Simulation summary

According to DFT-HSE06, interstitial O near the interface of amorphous HfO2 on amorphous InGaZnO4 (0.5 Å into the amorphous HfO2 from interface 1, bonded to 1 O + 1 Zn at charge +2, bonded to 1 Hf + 1 In + 1 Zn at charge -2) (remark: one site in one model; the glass itself may hold the carrier; includes a wider rearrangement of the stack; the defect moves or rebonds away from this site; not converged with the cell's size; its depth differs with its charge; this method missed its lab check) has a transition level above valence band of amorphous InGaZnO4 (0/-2) of 1.96 eV, a transition level below conduction band of amorphous InGaZnO4 (0/-2) of 0.66 eV, a transition level above valence band of amorphous HfO2 (0/-2) of 1.68 eV and a transition level below conduction band of amorphous HfO2 (0/-2) of 3.87 eV.